First-principles data

1. gas-phase abstraction Ir(MeCp)(chd) + H → Ir(cyclo[CH2CHCHCHCHCH])(MeCp) + H2, chd: 1,3-cyclohexadiene: ωB97X-D3(BJ) S(TS) − S(separated reactants) at 298 K and 1 bar on the doublet spin surface -100.0 J/(mol K), vibrational zero-point component of Δ‡H on the doublet PES referenced to the separated reactants -6.6 kJ/mol